SiMe4 adsorbed on Si(100)-(2×1), with one H on each dimer atom, 0.85 intact molecules per nm² by r2SCAN+rVV10 (remark: not checked against measurements) => adsorption energy (negative if bound) -0.28 eV